Computed values

* low-density a-InGaZnO₄ (ρ = 5.24 g/cm³), In atom (bonded to 5 O; 3.69 Å from the defect) at interstitial H (charge +1; as a hydroxyl; nearest metals In at 2.6 Å, In at 2.7 Å, In at 2.7 Å, Zn at 2.7 Å and Zn at 3.6 Å): HSE06 on r2SCAN geometries (remark: such values missed their lab check, which had only other elements; a learned potential made the glass) quadrupole coupling constant C_Q of ¹¹⁵In 343 MHz
* zinc-blende InP [F-43m], vacancy of In next to a vacancy of P, charge -2, atom: P with 3 In at 2.52 to 2.53 Å, 2.2 Å from the defect: HSE06 ΔSCF on r2SCAN geometries (remark: such values missed their lab check, which had only other elements; one k-point can split like atoms by about 0.3 eV) P 2p BE shift vs. pristine crystal -1.11 eV
* gas-phase dissociation Ru(EtCp)2 → Ru(EtCp) + EtCp: B2GP-PLYP-D3(BJ)//ωB97X-D3(BJ) (remark: not checked against measurements) 0 K bond dissociation energy 6.32 eV
* clean (-111)-oriented monoclinic HfO₂ surface, C atom (bonded to 2 H, C and Al; C-C 1.54 Å, C-Al 2.00 Å) of intact adsorbed AlEt3, coverage 0.76 per nm²: r2SCAN on r2SCAN+rVV10 geometries ground-state Bader charge of C -0.49 e, q_Bader(C) with the core hole (hole charge included) -1.23 e, Bader electrons gained by the adsorbate upon core-hole creation (overestimates the charge transfer) 0.13
* Al3Sc [Pm-3m], Sc vacancy at the coherent twin boundary on (111), a mirror twin: PBEsol on rescaled r2SCAN geometries (VASP) (remark: not checked against measurements; the reference site may not be converged) segregation energy at the site closest to the fault plane (negative = bound) -0.090 eV, segregation energy at the lowest-energy site near the fault (negative = bound) -0.145 eV
* MgO (magnesium monoxide) [#225], Ti substitutional on Mg: DFT-r2SCAN QTAIM charge of the Ti atom with the defect in the +2 charge state 2.33 e, QTAIM charge of the Ti atom with the defect in the +1 charge state 1.97 e, QTAIM charge of the Ti atom with the defect in the 0 charge state 1.48 e
* bare CoSi2(111), ending in a Si-Co-Si trilayer, surface Co atom (bonded to 7 Si, and to Co of the adsorbate; 0.7 Å below the adsorbate-free surface's top heavy atom) beside reacted Co(CO)3(NO) (split into C2CoNO3 (on Co and Si) and CO (on Co)), coverage 0.91 per nm²: PBEsol ΔSCF on r2SCAN+rVV10 geometries (remark: its lab check passed, but had no case like this; its calibration, in a metal, may not carry over; other products may be lower) Co 2p3/2 XPS peak position on a Fermi-referenced binding-energy scale calibrated with one measured line 778.37 eV
* amorphous Si₃N₄ slab terminated by NH₂ (4.3 nm⁻²) and NH (4.3 nm⁻²), surface N atom (bonded to 3 H and Si; donating an H bond to N; 0.9 Å below the adsorbate-free surface's top heavy atom) beside reacted MeSO3H (split into CH3O3S (on Si) and H (on N)), coverage 0.86 per nm²: r2SCAN+rVV10 (remark: one small patch, and a learned potential made the glass; the surface is metastable, as it has a lower form; other products may be lower) min. N-H bond distance 1.02 Å, d_max(N–H) 1.03 Å, bond length d(N-Si) 1.89 Å, length of the hydrogen bond donated to nitrogen, measured between H and the acceptor 2.05 Å
* bare Rh(111), C atom (in C2H6ClSi; bonded to 3 H and Si; one of 2 alike) of reacted SiMe2Cl2 (split into C2H6ClSi (on Rh) and Cl (on Rh)), coverage 1.01 per nm²: r2SCAN ΔSCF on r2SCAN+rVV10 geometries (remark: its lab check passed, but had no case like this; other products may be lower) C 1s XPS peak position on a Fermi-referenced binding-energy scale calibrated with one measured line 283.55 eV
* bare RuAl(110), surface Ru atom (bonded to 6 Al and 4 Ru, and to Sn of the adsorbate; level with the adsorbate-free surface's top heavy atom) beside reacted Sn(NMe2)4 (split into C6H18N3Sn (on Al and Ru) and C2H6N (on Al and Ru)), coverage 1.00 per nm²: r2SCAN+rVV10 (remark: other products may be lower) min. Ru-Al bond distance 2.50 Å, d_max(Ru–Al) 2.63 Å, d_min(Ru–Ru) 2.89 Å, largest bond length d(Ru–Ru) 3.02 Å, d(Ru–Sn_ads) 2.53 Å
* [Cu(C₂H₃N₃)₂]+ in aqueous media, linear, singlet, ligand bound by 2 ring N, protonated at ring N ×2; ligand, in any protonation state: 1,2,4-triazole: B3LYP-D4/C-PCM with no outer waters maximum harmonic frequency ω_max 3581 1/cm
* second intermediate (Int2) for HF₂⁻ attack on Si(OH)₃-NHBH₂ (a cluster representing SiBN) leading to Si–N bond rupture in water, 3 further explicit waters, etchant at 1 mol/L, associative path; at this point: adduct: B3LYP-D4/C-PCM r(Si–N_leaving) 2.025 Å, internuclear separation R(Si–F) of the new bond 1.700 Å, bond angle between the newly attached and departing groups 179 degrees
* near-interface oxygen vacancy in a-Al₂O₃/a-InGa₃Zn₂O₈, 1.1 Å into the amorphous InGa3Zn2O8 from interface 1, total charge 0, reaction: the O vacancy + H2 → 2 H on its cations: r2SCAN+rVV10 + transition-state theory with a kT/h prefactor (remark: one path at one site in one model; not checked against measurements) log10(k_f/s⁻¹) with zero-point energy correction at 125 °C 7.2, log10(k_f/s⁻¹) with zero-point energy correction at 400 °C 9.8, base-10 logarithm of the reverse rate constant (s⁻¹) including zero-point energy at 125 °C -3.2, base-10 logarithm of the reverse rate constant (s⁻¹) including zero-point energy at 400 °C 3.6
* gaseous Ge2⁺, quartet, cation of: digermanium: PBE0-D3(BJ)//ωB97X-D3(BJ) (remark: the doublet is spin-contaminated, so the true gap may differ much) ΔE_elec (doublet − quartet) 0.30 eV
* alpha-Al2O3 [R-3c], Si on Al's site, in its lowest form at each charge: DFT-r2SCAN (remark: not checked against measurements) (+1/-1) transition level above the valence band 6.26 eV, rate of change with pressure of E_T − E_V for the (+1/-1) level 36 meV/GPa, linear pressure coefficient of E_CBM − ε(+1/-1) 13 meV/GPa
* pre-reactive complex in the gas-phase reaction of SiCl₃(CH₂CH₂CH₃) with Si(OH)(OSiH₃)₃ to give SiCl₂(OH)(CH₂CH₂CH₃) and SiCl(OSiH₃)₃, singlet; second reactant: a molecular model of a lone silanol; surface modeled: silica: PW6B95-D3(BJ)//ωB97X-D3(BJ) (remark: not checked against measurements) ΔH(298 K) relative to separated reactants -30.1 kJ/mol